First-principles data

HISS predicts that C18H12N2S2 [P-1] has a computed E_gap of 1.0 eV. optB88-vdW gives Ga2Ru3V3 [R3m, no. 160] (remark: doubtful: the average over energy may be far from the value at the Fermi level itself, and can even change the other way) a near-Fermi-level density of states (DOS, window half-width ≈ 0.2 eV) of 0.669 states/eV per atom. HSE06 gives body-centered tetragonal niobium(IV) oxide [I4_1/a, no. 88] a computed E_gap of 1.5 eV. Experimentally, NbO2 (I41/a) has a band gap of 0.88 eV. r2SCAN gives CdIn5La [P4/mmm, no. 123] a B0 of 49 GPa. r²SCAN+D3(BJ) gives AuClS2 [C222_1, no. 20] (ε_[100] = +1%, uniaxial) an energy at which optical absorption first reaches 10 per micrometre of 1.499 eV, a power reflection coefficient at 589 nm of 46.51 %, an index of refraction at 589 nm of 3.474, an optical constant k at λ = 589 nm of 2.442, an index of refraction at 193 nm of 1.992 and an optical constant k at λ = 193 nm of 1.263. optB86b-vdW+U gives C4H12CuN2O4 [P2_1/c, no. 14] (at 2 GPa) (remark: doubtful) a directionally averaged hole effective mass (harmonic mean) of 4.246 m_0. rVV10 gives C20H28Se4 [P-1, no. 2] a computed E_gap of 0.9 eV. B3PW91 predicts that C6F8O4 [P-1, no. 2] (ε_[100] = +3%, uniaxial) has a computed direct gap Eg,dir of 4.923 eV. PBEsol predicts that CaCuFeGe2 [I-4m2, no. 119] (under biaxial strain of -1.2% in the (001) plane) (remark: not the ground state) has a (001) out-of-plane strain of 1.290 %. vdW-DF3-opt2 predicts that HgPb3Te4 [P4/mmm, no. 123] has a computed E_gap of 0.0 eV. PBEsol predicts that Bi2GaIn [I-42d, no. 122] (under biaxial strain of +2.4% in the (001) plane) has a computed E_gap of 0.0 eV. HSE06 gives Na2PuCl6 [C2/m] a magnetic moment of 0.4 μB per atom. LDA (VWN)+U predicts that Zr2TiVS8 [P-3m1] has a maximum site-projected spin moment of 1.205 μB. EV93 gives AmBr2 [P21/c] a magnetic moment of 2.3 μB per atom. HSE06 gives TaPd [P4/nmm] a B0 of 223 GPa. PBEsol predicts that LaZn2GaAl [Imm2] (-0.5% biaxial strain in the (001) plane) has a near-Fermi-level density of states (DOS, window half-width ≈ 0.2 eV) of 0.281 states/eV per atom, a strain energy of 0.404 meV/atom and an average in-plane stress (tensile positive) of -0.565 GPa. HSE06 gives CsInCdCl6 [P312] a computed direct gap Eg,dir of 5.076 eV. HSE06 predicts that NbRb3Se3Te [Cmc2_1, no. 36] (Cm ordering, 40% unlike pairs) has a volume per atom of 39 Å3/atom. PBEsol gives CrCu2 [Pnma] (remark: not the ground state; doubtful) an enthalpy of formation of 0.3 eV atom⁻¹. r²SCAN+D3(BJ) gives As2In3Sb [P-3m1, no. 164] a computed E_gap of 0.0 eV. r2SCAN gives NbS4Ta [P-3m1, no. 164] a near-Fermi-level density of states (DOS, window half-width ≈ 0.4 eV) of 0.650 states/eV per atom. SevenNet-0 (machine-learned potential) gives Ba6BiInSb [P-6, no. 174] an enthalpy of formation of -0.8 eV atom⁻¹. mBEEF predicts that Mg4MnSTe4 [I-4] has a maximum site-projected spin moment of 4.431 μB. mBEEF gives BGa2InSb4 [R3m, no. 160] (at 2 GPa) a near-Fermi-level density of states (DOS, window half-width ≈ 0.2 eV) of 0.061 states/eV per atom. PBEsol+DMFT gives BiFNiPb [P4/nmm, no. 129] a largest paramagnetic-state d-shell local moment at long times of 0.135 μB, a largest instantaneous d-electron local moment of 0.978 μB and a QP mass enhancement of 1.420. r2SCAN predicts that AgO2Y [P6_3/mmc, no. 194] has a volume per atom of 16 Å3/atom. PBEsol gives Hg2SeTe2Zn [P3m1, no. 156] (at 4 GPa) a volume per atom of 28 Å3/atom. PBEsol gives AgCl6CoRb2 [P-3m1, no. 164] a me* of 1.72 m_0. MACE-MPA-0+D3(BJ) (machine-learned potential) gives arsenic monoselenide (AsSe) [P2_1/c, no. 14] (ε_[010] = -2%, uniaxial) a strain energy of 0.696 meV/atom and a stress along the uniaxial loading direction (positive for tension) of -0.404 GPa. PBEsol predicts that Cr2Hf2C3 [C2/m] has an enthalpy of formation of -0.6 eV atom⁻¹. PBEsol predicts that BaBiHgNa [F-43m, no. 216] has an enthalpy of formation of -0.6 eV atom⁻¹. r2SCAN gives CdPb4S4Se [R3m, no. 160] (ε_[11-20] = +1.5%, uniaxial) a mean transverse strain ε_trans of -0.499 %.